{"compound": "L12 Al3Lu", "system": "in the LuGa3 lattice", "method": "rSCAN", "remark": "doubtful", "average DOS within approximately ±0.2 eV of the Fermi level [states/eV per atom]": 0.299}
{"compound": "GePdPtSi", "space_group": "#11", "method": "DFT (PBE)", "average DOS within approximately ±0.2 eV of the Fermi level [states/eV per atom]": 0.275}
{"compound": "AlCu3", "space_group": "#59", "system": "+1% biaxial strain parallel to (010)", "method": "DFT (LDA)", "average DOS within approximately ±0.2 eV of the Fermi level [states/eV per atom]": 0.329}
{"compound": "In3Sb", "space_group": "Pmm2", "method": "DFT (PBEsol)", "average DOS within approximately ±0.2 eV of the Fermi level [states/eV per atom]": 0.437, "average v_F [10⁵ m/s]": 8.749}